Computed values

Compound; Symmetry; System; Functional; Remark; Result
In3PAs2; P-3m1; neutral As interstitial, 24-atom cell; HISS; doubtful: a label or description may not fit the structure that was computed; N(E) within ~0.4 eV of E_F 0.253 states/eV per atom
Sr2CaCu3O6; C2/m; -; GGA-PBEsol; -; "longitudinal sound speed in the polycrystalline material 6.284 km s⁻¹; transverse sound velocity v_t of the polycrystalline aggregate 3.567 km s⁻¹; elastic-constant Debye temperature T_D 509.3 K"
Ge2Si5; I-4m2, tetragonal; neutral Ge_i, 70-atom supercell; mBEEF; -; "theoretical largest energy gap near the Fermi level 0.815 eV; theoretical highest occupied to lowest unoccupied eigenvalue gap 0.000 eV"
MnFe2Ni3; Amm2; (110) surface, 4.9 Å film; HSE; -; theoretical VBM–CBM gap 0.00 eV
Ga2NiPd3La2; P3m1, trigonal; -; r²SCAN; -; "a-axis length 4.365 Å; c 9.741 Å"
HfTiS2Se2; Pm; sheet, 2 layers; r2SCAN+D3(BJ); -; cleaving energy 0.39 J/m^2
Sn2Ir2Ca; P4/nmm, tetragonal; neutral Sn_Ir (5-fold site), relative to the pure elements, supercell of 30 atoms; GGA-PBEsol; -; formation energy 0.84 eV
AgPt3Ca2Ge4; P-4m2, tetragonal; neutral Pt_Ge (site 1 of 3), 30-atom supercell; HISS; -; N(E) within ~0.4 eV of E_F 0.369 states/eV per atom
BiSb6As; R3m, rhombohedral; -; GGA-PBEsol; -; bulk elastic modulus 47 GPa
Sn2In4Au3; I-4m2, tetragonal; -; GGA-PBEsol; without LO-TO splitting; ω_max(Γ) 142 cm^-1
beta-TiBa2O4; -; Hf_Ti, site fraction 1/4; HSE; doubtful: two programs disagree under PBEsol; substitutional energy 0.46 eV
Pd3LaGe; Imma, orthorhombic; -; PET-MAD-S 1.6 (machine-learned potential); -; enthalpy of formation -0.77 eV/atom
ordered TlTa0.5Nb0.5OBr4; P1, triclinic; -; LDA; doubtful: it includes the strain energy of another functional's geometry; alloy formation enthalpy from the C2 parent compounds TlNbOBr4 and TlTaOBr4 1.068 meV/atom
SnTa8; I4/mmm, tetragonal; (100)-oriented surface, 4.9 Å slab; r²SCAN; -; γ_surf 3.09 J/m^2
BaAgAsTe3; P21/m; (110) surface, 11.6 Å film; HSE; -; theoretical E_g (direct) 1.618 eV
Al3Fe2; I4/mmm, tetragonal; -; PBEsol+SOC; -; "N(E) within ~0.4 eV of E_F 0.888 states/eV per atom; largest on-site spin moment 0.171 Bohr magnetons; magnitude of the largest atomic orbital magnetic moment 0.011 Bohr magnetons"
TlAsSe3; P21, monoclinic; -; r²SCAN; -; theoretical VBM–CBM gap 0.92 eV
GaRbPH; P3m1, trigonal; neutral V_H, relative to the pure elements, supercell of 36 atoms; GGA-PBEsol; -; formation energy 0.89 eV
Ni2Co3; R-3m, rhombohedral; (10-11)-oriented surface, 8.5 Å slab; LDA; doubtful: it includes the strain energy of another functional's geometry; γ_surf 3.38 J/m^2
Mo2Y2O7; Fd-3m, cubic; Sr_Y, site fraction 1/8; r2SCAN+D3(BJ)-ATM; -; "N(E) within ~0.4 eV of E_F 0.235 states/eV per atom; spin polarization P close to the Fermi level 99.94 %; total magnetic moment per cell 15 Bohr magnetons; largest on-site spin moment 1.308 Bohr magnetons"
SnPb3Se3Te; P4mm, tetragonal; (110)-oriented surface, 6.3 Å slab; HISS; -; IP 4.26 eV
YRu2GeC; Cmcm; neutral Ru-on-Ge antisite, 30-atom cell, from the pure elements; HSE; doubtful: it includes the strain energy of another functional's geometry; formation energy 1.48 eV
ordered Rb2Cd0.5Zn0.5Sn; C2/m, monoclinic; -; HSE; -; enthalpy of formation -0.19 eV/atom
Au2NiSb6; P-31m, trigonal; (11-20)-oriented surface, 10.2 Å slab; HSE; doubtful: it includes the strain energy of another functional's geometry; γ_surf 0.56 J/m^2
Bi2ScLaO6; R3, rhombohedral; P_O (site 2 of 2), site fraction 1/24; GGA-PBEsol; doubtful: two programs disagree under PBEsol; substitutional energy 5.65 eV
Ga6RhLa; P4/mmm, tetragonal; neutral Ar_i, 32-atom supercell; HSE12s; -; N(E) within ~0.4 eV of E_F 0.240 states/eV per atom
Al6Ni3PtCo2; P2/m, monoclinic; -; PET-OMat-S (machine-learned potential); -; volume 12.4 Å3/atom
Y5Ir2; -; (001) film, about 7 Å thick, with Ru for the outermost Ir; GGA-PBEsol; -; E_vac − E_F 3.27 eV
rutile VO2; P42/mnm; -; MS-B86bl; -; "N(E) within ~0.4 eV of E_F 0.436 states/eV per atom; spin polarization P close to the Fermi level 99.54 %; largest on-site spin moment 1.124 Bohr magnetons"
NiIr9Ti2; P4/mmm, tetragonal; neutral Ir_Ti, relative to the pure elements, supercell of 48 atoms; r²SCAN; -; formation energy 3.12 eV
YScInN3; Pmmn; Sn substituting for In, 1 in 8; HSE; doubtful: it includes the strain energy of another functional's geometry; substitutional energy 1.36 eV
MgCN2; R-3m, rhombohedral; Pt_Mg, site fraction 1/16; r2SCAN+rVV10; -; "theoretical largest energy gap near the Fermi level 1.907 eV; theoretical highest occupied to lowest unoccupied eigenvalue gap 1.907 eV"